First-principles data

| Formula | Symmetry | Functional | G [GPa] | Tensile modulus [GPa] |
|---|---|---|---|---|
| Ca2MgPd13Si2 | I4mm | r²SCAN | 48 | 127 |
| orthorhombic Sr10As2Se7 | Pnnm, No. 58 | r²SCAN | 24 | 61 |
| La2LuZr4S10 | Cm | r²SCAN | 46 | 117 |
| triclinic NaW5ReAsTe7 | P1, No. 1 | r²SCAN | 18 | 48 |
| hexagonal Pt6Cu2B | P-62m, No. 189 | r²SCAN | 45 | 127 |
| rhombohedral Ca7Zn8Os(CO3)16 | R-3, No. 148 | r²SCAN | 44 | 116 |
| monoclinic Sr2Ag(BO3)2 | C2/m, No. 12 | r²SCAN | 29 | 77 |
| monoclinic Sr4Zr2TiO8Se2 | Pc, No. 7 | r²SCAN | 59 | 144 |